According to CAM-B3LYP, Cd₄S₃Te (space group Pm) has a calculated smallest direct gap of 3.842 eV.

In experiments on unstrained ZnTe (F-43m), the hole mass is 0.68 m_e. According to SG4, ZnTe (space group P6₄22) (under biaxial strain of -3% in the (101̄0) plane, other dimensions fixed) has a hole mass (harmonic mean over directions) of 0.143 m_e, an energy relative to the unstrained cell of 21.42 meV/atom and a mean in-plane stress, positive in tension of -4.747 GPa.

At the PET-OMat-S (machine-learned potential) level, an isolated sheet of MgB₁₂ shows a formation energy of 0.9 eV/atom.

At the v2-sregTM level, Fe₃Pd₅ (space group Cmmm) (AFM, alternating (100) planes) shows a density of states within about 0.4 eV of the Fermi level of 0.836 states/eV per atom and a largest spin moment on one atom of 3.251 μB.